Computed values

[PBE+U] Hf2ZrVO8 [Pmm2], on the lattice of Hf2ZrNbO8: largest local spin magnetic moment μ_spin = 1.086 μ_B
[rev-vdW-DF2] BrINi [R3m]: largest local spin magnetic moment μ_spin = 1.229 μ_B
[DFT (r2SCAN)] CoZnGeO4 [Pnma]: largest local spin magnetic moment μ_spin = 2.700 μ_B
[DFT (r2SCAN)] Ni₆O₈TlY [Pm3̄]: largest local spin magnetic moment μ_spin = 1.070 μ_B
[PW91] rutile F₂Mn [P4₂/mnm] (remark: not the ground state): largest local spin magnetic moment μ_spin = 4.688 μ_B; vs experiment: ordered moment = 5 μB (rutile, for Mn)
[hybrid DFT (HSE06)] Mn₆SSe₄Te [P3m1]: largest local spin magnetic moment μ_spin = 4.530 μ_B
[DFT-PBE] In₆LaNi₇ [Ibam]: largest local spin magnetic moment μ_spin = 0.000 μ_B
[DFT (r2SCAN)] B₄Co₃MnO₁₂ [R3̄]: largest local spin magnetic moment μ_spin = 3.020 μ_B
[PBE+U] Ag₂FNiO₂ [P3̄m1]: largest local spin magnetic moment μ_spin = 1.610 μ_B
[DFT (r2SCAN)] AgFeSiO4 [Pnma]: largest local spin magnetic moment μ_spin = 4.110 μ_B
[r²SCAN+rVV10] NbMo2ReS8 [P3m1], -3% biaxial strain in the (0001) plane (remark: doubtful): largest local spin magnetic moment μ_spin = 0.590 μ_B
[DFT-PBEsol] CdCr₄MgSe₈ [F4̄3m], AFM, alternating (001) planes: largest local spin magnetic moment μ_spin = 2.708 μ_B, energy relative to the FM-initialized state = 58.85 meV per Cr atom